When BeCO3 (P3121) (gap: G0W0) is calculated with the Bethe-Salpeter equation (on r2SCAN's bands, from G0W0's gap), the calculated energy of the lowest optically active exciton (with E<sub>g</sub> from G0W0) is 8.22 eV.
We ran the Bethe-Salpeter equation (on r2SCAN's bands, from G0W0's gap) on cristobalite-like boron orthophosphate (gap: G0W0) and found that its calculated energy of the lowest optically active exciton (with E<sub>g</sub> from G0W0) is 10.81 eV.
We ran the Bethe-Salpeter equation (on r2SCAN's bands, from G0W0's gap) on betaII-trilithium vanadate (gap: G0W0) and found that its calculated energy of the lowest optically active exciton (with E<sub>g</sub> from G0W0) is 4.54 eV.